Computed values

Calculations on Se incorporated on the S sublattice (Se_S) in S2Te3Y6Zn [C2/m] (substituted fraction x = 1/6) with r2SCAN yield a substitution energy of 0.4 eV.
With LDA, we obtain for As incorporated on the Sb sublattice (As_Sb) (next to 2 Ga and 2 In) in Ga4InP2Sb3 [Cm] (substituted fraction x = 1/9) (remark: doubtful: it includes the strain energy of another functional's geometry) a substitution energy of -0.4 eV.
Calculations on Sb substituting for Si in stannite Cu2HgSiTe4 [I-42m] (1 in 5) with SevenNet-l3i5 (machine-learned potential) yield a substitution energy of 0.3 eV.
Calculations on Mg incorporated on the Cr sublattice (Mg_Cr) (4-fold site) in Ca2Cr2O5 [Cm] (substituted fraction x = 1/8) with HSE06 (remark: not the ground state) yield a substitution energy of -1.6 eV.
Calculations on Al substituting for Co in IrCo2Ni [P4/mmm] (1 in 16) with SevenNet-0 (machine-learned potential) yield a substitution energy of -1.6 eV.
Calculations on Os substituting for Fe in ScFeAl5 [P4/mmm] (1 in 4) with SCAN (remark: doubtful: it includes the strain energy of another functional's geometry) yield a substitution energy of -1.0 eV.
Calculations on Hf substituting for Rh in CsCl-type RhIn [Pm-3m] (1 in 16) with LDA (remark: doubtful: it includes the strain energy of another functional's geometry) yield a substitution energy of 1.2 eV.
Calculations on Cu incorporated on the Pt sublattice (Cu_Pt) in B20 AlPt [P2_13] (substituted fraction x = 1/16) with r2SCAN yield a substitution energy of 1.4 eV.
With PBEsol, we obtain for Au substituting for Ti in Ti3Pt [Pm-3n] (1 in 24) a substitution energy of -0.2 eV.
Calculations on Pt incorporated on the Rh sublattice (Pt_Rh) in Ba2Ge2RhRu [P-4m2] (substituted fraction x = 1/4) with LDA (remark: doubtful: it includes the strain energy of another functional's geometry) yield a substitution energy of -0.2 eV.
With r2SCAN, we obtain for Y substituting for La (13-fold site) in La3Zn2 [I4/mmm] (1 in 15) a substitution energy of 0.0 eV.
Calculations on Si incorporated on the Sb sublattice (Si_Sb) in Ni2SbSc [Fm-3m] (substituted fraction x = 1/8) with optB88-vdW yield a substitution energy of -0.8 eV.
With PET-OMAD-S (machine-learned potential), we obtain for Hg incorporated on the Au sublattice (Hg_Au) (next to 2 Au and 8 Cu) in AlAu5Cu4 [P4/mmm] (substituted fraction x = 1/20) a substitution energy of 0.2 eV.
With PBEsol, we obtain for Ge substituting for Al (site 3 of 5) in ZnGa3Al12 [P4/mmm] (1 in 24) a substitution energy of 0.3 eV.
With PBEsol, we obtain for Zr incorporated on the Ta sublattice (Zr_Ta) in Mo5Ta4 [I4/mmm] (substituted fraction x = 1/12) a substitution energy of 0.5 eV.
Calculations on Nb incorporated on the Ti sublattice (Nb_Ti) in RuTiV [I4mm] (substituted fraction x = 1/9) with PET-OMAD-S (machine-learned potential) yield a substitution energy of 0.6 eV.